Compound & Space group & System & Theory & Remark & Result \\
\hline
rutile-type IrO2 & - & neutral O vacancy, cell size N_atoms = 24 & GGA-PBEsol & - & density of states within about 0.4 eV of the Fermi energy 0.479 states/eV per atom \\
triclinic Sn2Si4C3Ge3 & #1 & neutral C vacancy (next to 3 Si and 1 Sn), cell size N_atoms = 24 & MS0 & - & density of states within about 0.4 eV of the Fermi energy 0.133 states/eV per atom \\
LaPtPdGa2 & Cmme & Fe substituting for Pt, 1 in 6 & GGA-PBEsol & doubtful: this method may have relaxed the cell to another structure than the given one & density of states within about 0.4 eV of the Fermi energy 0.650 states/eV per atom; spin polarization near the Fermi level -7.09 %; total magnetization of the cell 1.519 Bohr magnetons; maximum local spin moment 1.613 Bohr magnetons \\
rhombohedral Al2Ag4Mg & #166 & - & r²SCAN & - & density of states within about 0.4 eV of the Fermi energy 0.263 states/eV per atom \\
hexagonal AgSrSi & #194 & substitutional K on the Sr site, site fraction 1/8 & HSE & - & density of states within about 0.4 eV of the Fermi energy 0.602 states/eV per atom \\
tetragonal Ni5GeAs & #123 & neutral Ni vacancy (10-fold site), cell size N_atoms = 28 & HSE & - & density of states within about 0.4 eV of the Fermi energy 0.372 states/eV per atom \\
tetragonal Al2InSc5 & #140 & substitutional Lu on the Sc site (6-fold site), site fraction 1/20 & r²SCAN & - & density of states within about 0.4 eV of the Fermi energy 0.925 states/eV per atom \\
orthorhombic Ga10FeLa2 & #69 & substitutional Si on the Ga site (site 2 of 4), site fraction 1/20 & r²SCAN & not the ground state & density of states within about 0.4 eV of the Fermi energy 0.305 states/eV per atom; spin polarization near the Fermi level -20.30 %; total magnetization of the cell 3.977 Bohr magnetons; maximum local spin moment 2.258 Bohr magnetons \\
trigonal In3AuCa3Ge2 & #157 & neutral Ge vacancy, cell size N_atoms = 27 & GGA-PBEsol & - & density of states within about 0.4 eV of the Fermi energy 0.274 states/eV per atom \\
cubic Pt3V & #221 & substitutional Nb on the Pt site, site fraction 1/24 & HSE & doubtful: the cell isn't fully relaxed & density of states within about 0.4 eV of the Fermi energy 0.401 states/eV per atom; spin polarization near the Fermi level 17.68 %; total magnetization of the cell 13.07 Bohr magnetons; maximum local spin moment 1.915 Bohr magnetons \\
monoclinic Ni4Ir4ZrHf3 & #8 & - & GGA-PBEsol & - & density of states within about 0.4 eV of the Fermi energy 0.726 states/eV per atom; formation energy referenced to the Cmcm phases of HfIrNi and ZrIrNi 0.240 meV per atom \\
hexagonal InPdPtLa & #187 & substitutional Ni on the Pt site, site fraction 1/8 & MS1 & - & density of states within about 0.4 eV of the Fermi energy 0.483 states/eV per atom \\
rhombohedral NiAgTe2 & #166 & substitutional Pb on the Ag site, site fraction 1/7 & SOGGA & - & density of states within about 0.4 eV of the Fermi energy 0.555 states/eV per atom \\
Fe3Al & Fm-3m & Ni substituting for Al, 1 in 8 & TM & - & density of states within about 0.4 eV of the Fermi energy 0.927 states/eV per atom; spin polarization near the Fermi level -48.61 %; total magnetization of the cell 55.57 Bohr magnetons; maximum local spin moment 2.442 Bohr magnetons \\
tetragonal GaPt6Ta & #123 & substitutional Hf on the Ta site, site fraction 1/4 & GGA-PBEsol & - & density of states within about 0.4 eV of the Fermi energy 0.323 states/eV per atom \\
tetragonal Al5Ni4Co3Ti2 & #99 & substitutional Li on the Ni site (site 3 of 4), with 25% lithium & GGA-PBEsol & - & density of states within about 0.4 eV of the Fermi energy 0.679 states/eV per atom; spin polarization near the Fermi level 1.73 %; total magnetization of the cell 0.287 Bohr magnetons; maximum local spin moment 0.196 Bohr magnetons \\